DFT results

Ir(CH3C(O)CC(CH3)O)(CO)2* on Ir(211) / RPBE//rev-vdW-DF2 (remark: the same calculation in rev-vdW-DF2 missed its lab check; some starts fell apart, so it may be short-lived) / formation energy w.r.t. Ir(s) + CH4(g) + H2O(g) + H2(g): 8.47 eV
CH3C(CH)C(CH3)CHO adsorbed on Ru(10-15) / optB88-vdW//rev-vdW-DF2 (remark: the same calculation in rev-vdW-DF2 missed its lab check) / formation energy w.r.t. CH4(g) + H2O(g) + H2(g): 3.95 eV
Co(CO) adsorbed on Al/Co-terminated CoAl(110) / RPBE//rev-vdW-DF2 (remark: the same calculation in rev-vdW-DF2 missed its lab check) / formation energy w.r.t. Co(s) + CH4(g) + H2O(g) + H2(g): 2.11 eV
interstitial C near the interface of SiO2 on the polar faces of 4H-SiC, 4.2 Å into the 4H-SiC from interface 1, the Si face, (0001), of 4H-SiC against SiO2, bonded to 1 C + 2 Si at charge +2, bonded to 1 C + 3 Si at charge -2, Fermi level at the VBM of 4H-SiC, against graphite / HISS (remark: one site in one model; a lower state of another sort isn't counted; not checked against measurements) / ΔH_f (q = +1): 4.29 eV / ΔH_f (q = 0): 5.98 eV
O_i defect in amorphous Ga-Zn oxide, cation ratio Ga:Zn = 1:5, site whose q = 0 relaxed structure is a peroxide, Zn–O distances 1.93 and 2.08 Å to one O and 1.94 and 1.98 Å to its partner, n-type limit with E_F at the CBM, ½O2 reservoir / HSE06 (remark: a learned potential made the glass; not checked against measurements, and a related check on crystals missed; one site in one model; includes a lasting rearrangement of the glass) / charged-state formation energy (q = -2): -1.53 eV
SiCH3 adsorbed on Si-terminated CoSi2(111) precovered with 16.1 Si per nm², 1.12 nm² cell / RPBE//rev-vdW-DF2 (remark: the same calculation in rev-vdW-DF2 missed its lab check on clean surfaces) / formation energy w.r.t. CH4(g) + SiH4(g) + H2(g): 0.59 eV / adsorption energy relative to that on the clean surface (positive = destabilized): 0.82 eV
adsorbed CHOH on Rh(111) with preadsorbed CH2CHCH2 at 3.0 per nm², lateral cell area: 1.01 nm² / RPBE//rev-vdW-DF2 (remark: the same calculation in rev-vdW-DF2 missed its lab check on clean surfaces) / formation energy w.r.t. CH4(g) + H2O(g) + H2(g): 2.29 eV / adsorption energy relative to that on the clean surface (positive = destabilized): 0.38 eV
CHCHCHCCH/Cu(111) adsorption system / optB88-vdW//rev-vdW-DF2 (remark: the same calculation in rev-vdW-DF2 missed its lab check) / ΔE_f [CH4(g)/H2(g) reference]: 7.38 eV